Calculated properties

adsorbate-free Si(001)-(2×1) strained biaxially by +3.0% in the surface plane, reaction SiH4(g) → SiH3* + H* (dissociative adsorption) at the two atoms of one dimer (bare Si and bare Si), slab model with a 2.51 nm² lateral cell | rev-vdW-DF2//r2SCAN+rVV10 (remark: r2SCAN+rVV10 missed its lab check on barriers) | surface reaction barrier from the adsorbed reactant, E_act: 0.23 eV | saddle-point energy relative to the separated reactants: -0.13 eV | reverse activation energy: 1.98 eV
methylated amorphous SiO₂ with 2.8 × 10¹⁴ Si-CH₃/cm² and 1.4 × 10¹⁴ OH/cm² (SiOCH model), reaction O-H* + HfCp2Me2 → O-Hf(C5H5)2Me* + CH4 (HfCp2Me2 = bis(cyclopentadienyl)dimethylhafnium), 1.45 nm² of surface per supercell | ωB97M-V//r2SCAN+rVV10 (remark: r2SCAN+rVV10 missed its lab check on barriers; one patch of a glass that a learned potential made; the slab may have a lower form) | E_TS − E_IS, with the adsorbed state as initial state (IS): 0.48 eV | E_TS − E(separated reactants): -0.35 eV